{"formula": "HfZrO3Se", "sg": "Pmm2", "xc": "DFT (PBEsol)", "remark": "doubtful", "hole mass (harmonic mean over directions) [m_e]": 0.672}